DFT results

[r²SCAN] GdCoGa2 (space group Cmcm), (100) surface: r²SCAN ΔE_ads(F) = -2.67 eV
[r²SCAN] Mn2Al (space group I4/mmm), (103) surface, slab: large: r²SCAN ΔE_ads(F) = -1.425 eV